Computed values

## Sc5Sb (space group Cmmm, No. 65), at 1 GPa
r2SCAN results
length of lattice vector a: 4.432 angstrom
unit-cell edge length b: 14.04 angstrom
lattice constant c: 4.466 angstrom
density: 4.141 g/cm3
average nearest-neighbor distance ⟨dNN⟩: 3.137 angstrom
shortest Sb–neighbor distance in the first coordination shell: 3.146 angstrom

## In2GaAl2N5 (space group I-4m2, No. 119)
PET-OMAD-S (machine-learned potential) results
remark: without LO-TO splitting
top zone-centre optical mode: 728 cm-1

## YTeS (space group Cm, No. 8)
HSE06 results
calculated bandgap: 1.9 eV

## Pd6NiBi (space group P4/mmm, No. 123), +2% uniaxial strain along [001], other dimensions held
LDA results
E(ε) − E(0): 3.872 meV per atom
stress along the uniaxial loading direction (positive for tension): 3.907 GPa